Computed values

Formula	Symmetry	Case	Theory	Remark	Result
(100) Ir3 Zn7 surface	C2/m, no. 12	d_slab = 6.7 Å	r2SCAN+SOC	-	density of states within about 0.2 eV of the Fermi level 0.321 states/eV per atom
(010) Al6 Cu5 Rh1 surface	Cmmm, no. 65	d_slab = 6.3 Å	HISS	doubtful	density of states within about 0.2 eV of the Fermi level 0.216 states/eV per atom
IrNi3	P4/mmm	(110) surface, 5.5 Å film	HISS	doubtful: the cells may be in different spin or electronic states, so their differences needn't come from the stated change	density of states within about 0.2 eV of the Fermi level 0.196 states/eV per atom; spin polarisation near the Fermi level 6.66 %; largest spin moment on one atom 1.299 μB
Ir2 Mg1 Zn6	-	(11-20) surface slab, ~7 Å slab cut parallel to {10-10} of the hexagonal parent structure, with In occupying the outermost Zn sites	HSE	-	density of states within about 0.2 eV of the Fermi level 0.310 states/eV per atom
YScPd2	P4/mmm	(110) surface, 7.1 Å film	DFT-LDA	doubtful	density of states within about 0.2 eV of the Fermi level 0.603 states/eV per atom
Mo2AlC	R3m	-	DFT-LDA	-	density of states within about 0.2 eV of the Fermi level 0.538 states/eV per atom; mean Fermi velocity 4.367 10⁵ m/s
(001) NaCl-type yttrium monosulfide surface	-	d_slab = 8.2 Å	HSE	-	density of states within about 0.2 eV of the Fermi level 0.267 states/eV per atom
Sc2RuCo	Fm-3m	(110) surface, 4.4 Å film	WC	-	density of states within about 0.2 eV of the Fermi level 1.524 states/eV per atom; spin polarisation near the Fermi level -57.58 %; largest spin moment on one atom 0.801 μB